Computed values

ωB97X-D3(BJ) run on gaseous MoH(NH2NH)Cp2 finished: molecular dipole moment = 2.96 D
ωB97M-V without VV10//ωB97X-D3(BJ) run on gaseous AlBr3(C2H4), name: tribromo(ethylene)aluminium finished: molecular dipole moment = 4.07 D
PBE0-D3(BJ) run on gaseous WOCl4(CO) finished: dipole moment μ = 2.03 D, HOMO energy, E_HOMO = -8.88 eV, theoretical HOMO–LUMO gap = 4.10 eV, zero-point correction = 41.8 kJ/mol, S°(298 K) = 441 J/(mol K), harmonic frequency of the strongest IR band = 376 cm^-1
scalar-relativistic r2SCAN run on isolated C⁰–Ti⁰ atom pair, lowest electronic state found, positive when Ti carries the partial positive charge finished: μ(R = 0.1 Å) = 2.15 D, μ(R = 0.125 Å) = 3.92 D, μ(R = 0.15 Å) = 3.81 D, μ(R = 0.2 Å) = 3.45 D, μ(R = 0.25 Å) = 3.00 D, μ(R = 0.3 Å) = 2.47 D
ωB97X-D3(BJ) run on gaseous TiCl4 finished: molecular dipole moment = 0.00 D
rev-vdW-DF2 run on gaseous RhC8ClH12, the monomer of Rh2(cod)2Cl2, from the crystal with space group P21/c, 4 formula units per primitive cell finished: molecular dipole moment = 4.99 D
scalar-relativistic r2SCAN run on isolated Sb⁰–Ta⁰ atom pair, lowest electronic state found, positive when Ta carries the partial positive charge finished: μ(R = 0.4 Å) = 0.59 D, μ(R = 0.45 Å) = 3.06 D, μ(R = 0.5 Å) = 1.66 D, μ(R = 0.6 Å) = 5.80 D, μ(R = 0.7 Å) = 5.47 D, μ(R = 0.8 Å) = 5.10 D
scalar-relativistic r2SCAN run on isolated As⁰–Zr⁰ atom pair, lowest electronic state found, positive when Zr carries the partial positive charge finished: μ(R = 0.7 Å) = 3.32 D, μ(R = 0.8 Å) = 3.48 D, μ(R = 0.9 Å) = 3.40 D, μ(R = 1 Å) = 3.17 D, μ(R = 1.1 Å) = 0.77 D, μ(R = 1.2 Å) = 1.31 D